InTiF5 in Immm; r²SCAN+U; electron effective mass: 5.20 m_e
Lu2MoO6 in C2/c; r²SCAN; electron effective mass: 8.60 m_e
SrInAs in P3m1; r²SCAN+rVV10; electron effective mass: 0.31 m_e
CsTl2Sb2Cl9 in No. 164; r²SCAN+rVV10; electron effective mass: 0.76 m_e
SrAlGeH in No. 156; r²SCAN; electron effective mass: 0.31 m_e
LiLaGeO4 in No. 60; r²SCAN; electron effective mass: 0.60 m_e
Na2Rh2NpS6 in No. 12; r²SCAN; electron effective mass: 1.40 m_e
K2CeAu2Se4 in C2/m; r²SCAN+rVV10; electron effective mass: 20.00 m_e
Cs2RbPaS4 in No. 10; r²SCAN+rVV10; electron effective mass: 6.70 m_e
Tl2CaCdCl6 in P4mm; r²SCAN+rVV10; electron effective mass: 0.53 m_e
Mg3PtO2(BO3)2 in No. 12; r²SCAN; electron effective mass: 9.20 m_e
Ag5Al2F12 in No. 12; r²SCAN; electron effective mass: 9.20 m_e
C10H8N8Pt in C2/c; r²SCAN+rVV10; electron effective mass: 28.00 m_e
AgGaS2 in No. 33; r²SCAN; electron effective mass: 0.19 m_e
Cs2Eu(CO3)2 in R-3m; r²SCAN; electron effective mass: 0.93 m_e
CsRb2KSb2O5 in No. 8; r²SCAN; electron effective mass: 1.50 m_e
Bi3AsTe3S3 in No. 160; r²SCAN+rVV10; electron effective mass: 0.29 m_e
RuAsTe in P21/c; r²SCAN; electron effective mass: 0.72 m_e
Na2HBO2 in Cmcm; r²SCAN; electron effective mass: 1.10 m_e
Ca2WO5 in No. 14; r²SCAN; electron effective mass: 2.90 m_e
Sr2TaMoO6 in No. 14; r²SCAN+U; electron effective mass: 0.75 m_e
KTcF8 in P4/nmm; r²SCAN; electron effective mass: 9.40 m_e
TlIrCl6 in No. 5; r²SCAN+rVV10; electron effective mass: 1.60 m_e
C36H29N3O8 in P1; r²SCAN+rVV10; electron effective mass: 1.80 m_e